DFT results

We ran DFT-HSE06 on Si$_2$(CN$_2$)$_3$ [R-3c, rhombohedral] and found that its formation energy is -0.11 eV/atom.